Computed values

- TaNbMo2P4 in P3m1: BEEF-vdW DOS within ~0.4 eV of E_F 0.415 states/eV per atom
- L12 PtNi3 in Pm-3m, No. 221: GGA-PBEsol DOS within ~0.4 eV of E_F 1.506 states/eV per atom, max. atomic spin moment m_s 0.709 μ_B
- Mo2 Nb1 W1 in P4/mmm, No. 123, neutral antisite molybdenum on the niobium sublattice, cell size N_atoms = 32: HSE DOS within ~0.4 eV of E_F 0.388 states/eV per atom
- B1 Pt3 in P6322, No. 182: optPBE-vdW DOS within ~0.4 eV of E_F 0.441 states/eV per atom